DFT results

amorphous In-Ga-Zn oxide (In:Ga:Zn = 5:1:6), O atom (bonded to 1 In, 1 Ga and 1 Zn; 2.87 Å from the defect) at an O vacancy holding one H (charge -1; as H on metal; the missing O was bonded to 1 In, 1 Ga and 1 Zn; nearest metals Ga at 1.8 Å, Zn at 2.1 Å, In at 2.7 Å, In at 3.0 Å and Zn at 3.0 Å) by LAK on r2SCAN geometries (remark: such values missed their lab check; a learned potential made the glass; it may ionize in a larger cell; metals trap two of the electrons, and in HSE06 such forms are almost never as stable as charge +1; includes a lasting rearrangement of the glass; the sign means little, as η is near 1) -> electric quadrupole coupling constant C_Q of the O-17 nucleus -4.01 MHz
reaction Ni(tmeda)Cl2* + H* → Ni(tmeda)Cl* + HCl* on Ni(111), tmeda: tetramethylethylenediamine by RPBE//rev-vdW-DF2 (remark: this method puts whole depositions too far uphill) -> ΔE_rxn (species adsorbed separately) 0.45 eV